Computed values

HSE06 hybrid DFT run on GaPd₂Sc (P6₃/mmc), (101̄0) surface, 11.1 Å thick layer finished: work function = 3.72 eV